Calculated properties

Q: What does r2SCAN+rVV10 give for the (0001) surface of Bi2SeS2 (R3m)?
A: The surface energy is 0.15 J m⁻².

Task: estimate the DFT (r2SCAN) result for Al3 Sr2 (Fdd2, #43).
Answer: E<sub>f</sub> -0.23 eV atom⁻¹